First-principles data

We ran HSE on NaAg<sub>3</sub>ZrSe<sub>2</sub>S<sub>2</sub> (space group Cmm2) and found that its θ<sub>D</sub>^el is 186.1 K.
We ran GGA-PBEsol on TiTa<sub>2</sub>Nb<sub>6</sub> (space group C2/m) and found that its θ<sub>D</sub>^el is 263.2 K.
When a sheet of Te2As2S (space group R-3m) (1 layer) is calculated with MS-PBEl, the valence band maximum below the vacuum level is 4.8 eV.
When neutral cobalt on the vanadium site in V<sub>2</sub>Co<sub>2</sub>Au (space group P4/mbm) (supercell size: 30 atoms, reference: pure elements) is calculated with MACE-MPA-0 (machine-learned potential), the formation energy is 0.7 eV.
We ran HSE on the (110) surface of Pd4NiAl5 (space group P4/mmm) (4.2 Å film) and found that its density of electronic states g(E) within roughly 0.2 eV on either side of the Fermi level is 0.412 states/eV per atom.
We ran GGA-PBEsol on a neutral native zinc interstitial in Sc<sub>3</sub>Pd<sub>2</sub>Zn<sub>3</sub> (space group P-62m) (supercell size: 24 atoms, reference: pure elements) and found that its formation energy is -0.7 eV.
We ran HSE12s on the (100) surface of NaLaTiO4 (space group P4/nmm) (9.4 Å film) and found that its calculated min. direct gap is 4.670 eV.
When Fe<sub>13</sub>Co<sub>2</sub>Pt (space group P4/mmm) is calculated with PET-OMat-S (machine-learned potential), the heat of formation is 0.0 eV/atom.
We ran PET-OMat-S (machine-learned potential) on a neutral Al-on-Ag antisite in Co2AgAl2 (space group R3m) (35-atom cell, from the pure elements) and found that its formation energy is -1.0 eV.
When MnPd<sub>4</sub> (space group I4/m) is calculated with GGA-PBEsol (remark: not the ground state; without LO-TO splitting), the highest phonon wavenumber at q = 0 (without LO–TO splitting) is 211 1/cm.
We ran MS1 on GdO<sub>2</sub> (space group C2/m) and found that its highest spin moment of any atom is 6.819 μB.
We ran r2SCAN+SOC on bismuth replacing iridium in TaIrSi (space group Pnma) (1 out of 8) and found that its ΔE<sub>sub</sub> is 7.5 eV.
We ran LDA on a 2D form of Hf<sub>2</sub>TiSe<sub>4</sub>Te<sub>2</sub> (remark: doubtful) and found that its E<sub>vac</sub> − E<sub>F</sub> is 5.3 eV.
We ran GGA-PBEsol on lutetium replacing barium in BaSrCa<sub>2</sub>Cu (space group P2/m) (1 out of 6) and found that its density of electronic states g(E) within roughly 0.4 eV on either side of the Fermi level is 1.051 states/eV per atom.
We ran GGA-PBEsol on Ca2HfBiO6 (space group C2/m) and found that its heat of formation is -2.6 eV/atom.
When RuCo<sub>2</sub>CuAl<sub>4</sub> (space group I4/mmm) is calculated with r2SCAN+rVV10, the density of electronic states g(E) within roughly 0.2 eV on either side of the Fermi level is 0.306 states/eV per atom.
We ran HSEsol on a neutral Ti-on-Al antisite (site 1 of 3) in Ti2Cu3Al3 (space group Pmmm) (32-atom cell) (remark: doubtful: the average over energy may be far from the value at the Fermi level itself, and can even change the other way) and found that its density of electronic states g(E) within roughly 0.4 eV on either side of the Fermi level is 0.540 states/eV per atom.
We ran HSE on tin replacing phosphorus (site 2 of 2) in Ga<sub>6</sub>P<sub>5</sub>As (space group P31m) (1 out of 15) and found that its calculated largest E<sub>g</sub> near the Fermi energy is 1.379 eV and its calculated electronic gap between occupied and empty levels is 0.000 eV.
When BaTiV<sub>2</sub>O<sub>8</sub>(110) surface (space group C2/m) (film thickness 14.1 Å) is calculated with GGA-PBEsol, the conduction band minimum below the vacuum level is 4.0 eV.
When ScFe<sub>4</sub>Si<sub>2</sub>(001) surface (space group P4<sub>2</sub>/mnm) (film thickness 5.6 Å) is calculated with HSE, the density of electronic states g(E) within roughly 0.2 eV on either side of the Fermi level is 0.365 states/eV per atom, the DOS spin polarization near E<sub>F</sub> is 8.91 % and the highest spin moment of any atom is 2.943 μB.
When CuSnBiTe<sub>3</sub>(110) surface (space group P2<sub>1</sub>/m) (film thickness 7.7 Å) is calculated with GGA-PBEsol, the conduction band minimum below the vacuum level is 4.0 eV.
We ran HSE on In substituting for Cd (next to 3 S and 1 Se) in Cd6S4SeTe (space group R3) (1 in 12) (remark: doubtful: it includes the strain energy of another functional's geometry) and found that its ΔE<sub>sub</sub> is 1.1 eV.
We ran r²SCAN on the (100) surface of Sn5As4P (space group I4/mmm) (4.0 Å film) and found that its E<sub>vac</sub> − E<sub>F</sub> is 5.2 eV.
When germanium replacing niobium in Nb<sub>2</sub>O<sub>5</sub> (space group P-1) (1 out of 8) is calculated with HSE, the ΔE<sub>sub</sub> is 6.4 eV.
When Zr3Sn (space group Pmmn) is calculated with PET-OMAD-S (machine-learned potential), the heat of formation is -0.4 eV/atom.
We ran r2SCAN+D3(BJ) on Ta<sub>2</sub>MoS<sub>5</sub>Se (space group Cm) and found that its average volume per atom is 19 A^3/atom.
When Cd<sub>2</sub>TaNbO<sub>7</sub> (space group Cm) is calculated with SevenNet-l3i5 (machine-learned potential), the polycrystalline shear modulus in the Voigt-Reuss-Hill approximation is 25.78 GPa, the modulus of elasticity (Hill average) is 70.96 GPa, the Γ-point frequency of the computational cell's topmost phonon branch is 871.0 1/cm, the E<sub>mix</sub> (ref. Cd<sub>2</sub>Nb<sub>2</sub>O<sub>7</sub> and Cd<sub>2</sub>Ta<sub>2</sub>O<sub>7</sub>, both C2/m) is -0.549 meV atom⁻¹, the isotropic Poisson ratio (VRH) is 0.377 and the longitudinal wave speed c<sub>L</sub> in a polycrystal is 4.767 km/s.
We ran GGA-PBEsol on Cr5Al6 (space group Immm) (remark: not the ground state) and found that its mass per unit volume is 4.426 g/cc, its average nearest-neighbor distance is 2.566 Å, its a is 4.219 Å, its b is 5.947 Å, its cell parameter along the c axis is 12.62 Å and its avg. distance from Cr to its 8 NNs is 2.591 Å.
We ran r²SCAN on CoPt<sub>2</sub>(001) surface (space group I4<sub>1</sub>/amd) (film thickness 22.9 Å) and found that its DOS spin polarization near E<sub>F</sub> is -37.71 % and its highest spin moment of any atom is 2.304 μB.
We ran GGA-PBEsol on the (10-10) surface of SrPt2CuSi2 (space group P-3m1) (3.6 Å film) and found that its E<sub>vac</sub> − E<sub>F</sub> is 4.3 eV.
We ran PET-OMAD-S+D3(BJ) (machine-learned potential) on silver replacing cadmium (site 3 of 4) in Cd<sub>4</sub>Zn<sub>2</sub>S<sub>3</sub>Te<sub>3</sub> (space group P1) (1 out of 8) and found that its ΔE<sub>sub</sub> is 1.3 eV.
We ran r2SCAN+rVV10 on neutral nickel on the aluminum site (12-fold site) in TiNiAl<sub>2</sub> (space group P3m1) (supercell size: 36 atoms, reference: pure elements) and found that its formation energy is -0.7 eV.